We ran optB86b-vdW+U on BaCu2SiSe2Te2 in C2 and found that its mean atomic volume is 26.9 Å³/atom.